Calculated properties

BEEF-vdW, on RPBE's structures gives the (100) surface of Pt2GaGe (P21) an O adsorption energy (BEEF-vdW) of 0.38 eV, an E_ads of CO (BEEF-vdW) of -1.01 eV and a ΔΔE_ads(O − CO) from DFT with BEEF-vdW of 1.39 eV.